Computed values

1. Fe2SBr2 (C2/m): r2SCAN meta-GGA crystal density 4.72 g/cm3, formation energy with respect to competing phases 56 meV per atom, cohesive energy of the solid 3.59 eV/atom
2. Nb4GaC3 (P63/mmc): r2SCAN meta-GGA B_0 231 GPa
3. lithium chloride (LiCl) (P42/mnm, tetragonal): PBE0 ΔH_f -1.97 eV/atom [lab value: LiCl (Fm-3m): formation enthalpy = -408.6 kJ/mol (298 K)]
4. V2PtSnSb2 (vanadium platinum tin antimonide) (Cmcm, orthorhombic): r2SCAN meta-GGA magnetic moment 0.00 μB/atom
5. magnesium thioaluminate (MgAl2S4) (Fd-3m, cubic): r2SCAN meta-GGA magnetic moment 0.00 μB/atom
6. Cr2MnC (chromium manganese carbide) (Pnma, orthorhombic): r2SCAN meta-GGA (remark: the magnetic order is undecided) maximum magnetic moment on an individual atom 2.56 μ_B, magnetisation μ_0M 0.25 T, modulus of the electron spin polarization P(E_F) 28 %, ferromagnetic stabilization energy relative to the lowest competing magnetic order 4 meV per magnetic atom
7. Mg8GeSi3O16 (P-4m2, tetragonal): r2SCAN meta-GGA magnetic moment 0.00 μB/atom
8. Ba2LaTc2O6N (I4/mmm, tetragonal): r2SCAN meta-GGA cell volume per atom 14.3 Å^3/atom